| Compound | Case | Theory | Component of the lattice thermal conductivity tensor along c at 300 K (DFT-HSE06, BTE) [W/(m K)] |
|---|---|---|---|
| Heusler Fe2TiSi | temperature: 300, grain: 50 | HSE06 | 98.75 |